Computed values

When GaAuZr (P3m1) is calculated with r²SCAN, the electronic DOS in a window of about ±0.4 eV centered on the Fermi energy is 0.282 states/eV per atom.
When BaSr3CaZn (I4/mmm) is calculated with PBEsol, the electronic DOS in a window of about ±0.4 eV centered on the Fermi energy is 1.149 states/eV per atom, the shear modulus (VRH average) is 10.01 GPa, the E_Hill is 24.78 GPa, the highest Γ-point phonon frequency of the simulation cell is 135.5 cm-1, the mixing energy relative to Ba4CaZn and Sr4CaZn in the P4/mmm structure is -8.812 meV/atom and the isotropic Poisson ratio (VRH) is 0.238.
When HfRh6Si4 (P-6m2) is calculated with TM, the electronic DOS in a window of about ±0.4 eV centered on the Fermi energy is 0.410 states/eV per atom.
When a neutral Y vacancy in Y12Ni6Sn (Im-3) (38-atom cell) is calculated with PBEsol, the electronic DOS in a window of about ±0.4 eV centered on the Fermi energy is 0.865 states/eV per atom.
When a neutral Cu-on-Ir antisite in Ba2IrCu (R3m) (28-atom cell) is calculated with r²SCAN, the electronic DOS in a window of about ±0.4 eV centered on the Fermi energy is 0.644 states/eV per atom.
When the neutral Al vacancy in AlAgZr2 (P4/mmm) (32-atom cell) is calculated with PBEsol, the electronic DOS in a window of about ±0.4 eV centered on the Fermi energy is 0.800 states/eV per atom.
We ran PBEsol on Al6Ni2CoRu3 (Amm2) (remark: doubtful) and found that its electronic DOS in a window of about ±0.4 eV centered on the Fermi energy is 0.466 states/eV per atom.
We ran r2SCAN+SOC on In incorporated on the Si sublattice (next to 4 Mo, 1 Si and 4 Ti) in Mo3Ti2Si4 (P21/c) (1 in 16) and found that its electronic DOS in a window of about ±0.4 eV centered on the Fermi energy is 0.654 states/eV per atom.
When Ir incorporated on the Al sublattice (11-fold site) in Al3Pt2 (P-3m1) (1 in 27) is calculated with PBEsol, the electronic DOS in a window of about ±0.4 eV centered on the Fermi energy is 0.259 states/eV per atom.
We ran rev-vdW-DF2 on Mn incorporated on the Cu sublattice in CuAl2O4 (copper aluminate) (I41/amd) (1 in 4) and found that its electronic DOS in a window of about ±0.4 eV centered on the Fermi energy is 0.504 states/eV per atom, its DOS spin polarization near E_F is 7.30 %, its M_tot per cell is 4.832 μ_B and its highest spin moment of any atom is 3.824 μ_B.
We ran r2SCAN+SOC on Sb incorporated on the Si sublattice in Co3Ta2Si (P63/mmc) (1 in 6) and found that its electronic DOS in a window of about ±0.4 eV centered on the Fermi energy is 0.919 states/eV per atom.
When the neutral Bi vacancy in Bi2AgF8 (C2/m) (33-atom cell) is calculated with PBEsol (remark: doubtful: the average over energy may be far from the value at the Fermi level itself, and can even change the other way), the electronic DOS in a window of about ±0.4 eV centered on the Fermi energy is 0.183 states/eV per atom.